Calculated properties

compound; symmetry; method; remark; E − E(R-3m ordering) [meV/atom]
tetragonal ordered Sc0.5Ga0.5N; P4/mmm; WC; doubtful: it includes the strain energy of another functional's geometry; 57.99
orthorhombic ordered Mg0.5Zn0.5Se; Imma; PBE0; doubtful: it includes the strain energy of another functional's geometry; 2.162
cubic Zr2CO; Fd-3m; PBEsol; doubtful: it includes the strain energy of another functional's geometry; -3.149
orthorhombic ordered Sn0.5Ge0.5Te; Imma; PBE; doubtful: it includes the strain energy of another functional's geometry; 12.84
tetragonal CoCu intermetallic; P4/mmm; PBEsol; doubtful; 39.49